Calculated properties

Formula & Space group & Method & Band gap used in the calculation (HSE06 with spin-orbit coupling) [eV] \\
\hline
Ag$_{2}$In$_{2}$Te$_{3}$S & #5 & r2SCAN's bands fitted to HSE06's (with spin-orbit coupling) & 0.94 \\